τ-Nb2Co21B6: calculated and measured properties

Lattice constant a. Calculations give 10.49 Å with PBE. Experiment gives 10.52 Å (Cr23C6 type (tau)).